First-principles data

Calculations on KNiAu3C6N6 [P312] with DFT (r2SCAN) (remark: doubtful: it relaxed to a cell whose proportions differ from the given one's by over 8%) yield a computed largest energy gap near the Fermi level of 2.241 eV and a computed energy of the lowest unoccupied state relative to the highest occupied state of 2.241 eV.

Calculations on Br(I) in AlICl₆ [P2₁, no. 4] (1 in 6) with DD-RSH-CAM yield a computed largest energy gap near the Fermi level of 4.461 eV and a computed energy of the lowest unoccupied state relative to the highest occupied state of 4.461 eV.

Calculations on neutral Vac(In) (site 3 of 3) in In₇AlP₈ [Fmm2, no. 42] (32-atom cell) with hybrid DFT (HSE06) yield a computed largest energy gap near the Fermi level of 1.410 eV and a computed energy of the lowest unoccupied state relative to the highest occupied state of 0.000 eV.

With DFT (r2SCAN), we obtain for Ra(Cs) in Cs₂ThBrI₅ [I4mm, no. 107] (1 in 8) a computed largest energy gap near the Fermi level of 3.491 eV and a computed energy of the lowest unoccupied state relative to the highest occupied state of 0.000 eV.

Calculations on Mg₄CdZn₃O₈ [P1, no. 1] with hybrid DFT (HSE06) yield a computed largest energy gap near the Fermi level of 2.953 eV and a computed energy of the lowest unoccupied state relative to the highest occupied state of 2.953 eV.

With hybrid DFT (HSE06), we obtain for P(Sn) in half-Heusler TaCoSn (1 in 8) a computed largest energy gap near the Fermi level of 1.199 eV and a computed energy of the lowest unoccupied state relative to the highest occupied state of 0.000 eV.

Calculations on Ge11Si5 [P1] with DFT (PBEsol) yield a computed largest energy gap near the Fermi level of 0.370 eV and a computed energy of the lowest unoccupied state relative to the highest occupied state of 0.370 eV.

With hybrid DFT (HSE06), we obtain for neutral Al(As) (next to 1 Al and 3 In) in In₃GaAl₂As₆ [Cm, no. 8] (36-atom cell) (remark: doubtful) a computed largest energy gap near the Fermi level of 0.325 eV, a total spin magnetic moment of the cell of 0.500 μ_B and a maximum spin magnetic moment on a single atom of 0.098 μ_B.

Calculations on Pb₃CdSn₂S₆ [P-1, no. 2] with hybrid DFT (HSE06) yield a computed largest energy gap near the Fermi level of 0.676 eV and a computed energy of the lowest unoccupied state relative to the highest occupied state of 0.676 eV.

Calculations on neutral Hᵢ in Sr₂SnS₃Se [Ama2, no. 40] (28-atom cell) with LC-ωPBE (remark: doubtful: a hybrid seldom loses a moment, so this one has probably kept a false state from its start) yield a computed largest energy gap near the Fermi level of 3.538 eV, a computed energy of the lowest unoccupied state relative to the highest occupied state of 0.000 eV, a total spin magnetic moment of the cell of 0.000 μ_B and a maximum spin magnetic moment on a single atom of 0.000 μ_B.

With AM05, we obtain for a neutral Li vacancy in LiSc2NbN4 [Fmm2] (32-atom cell) a computed largest energy gap near the Fermi level of 0.543 eV and a computed energy of the lowest unoccupied state relative to the highest occupied state of 0.000 eV.

With HSE06+D3(BJ), we obtain for HfSeH₂ [R-3m, no. 166] a computed largest energy gap near the Fermi level of 1.283 eV and a computed energy of the lowest unoccupied state relative to the highest occupied state of 1.283 eV.